When a lone aluminum adatom at an A step on Al(111) whose edge has tantalum in every second site is calculated with r²SCAN+rVV10 (remark: a lower site may have been missed; the adatom is metastable, as it's lower once it enters or rearranges the surface; the added element's arrangement is assumed), the d<sub>NN</sub>(Al) at the step foot is 2.66 Å and the absolute Hirshfeld spin magnetic moment at the base of the step is 0.00 Bohr magnetons.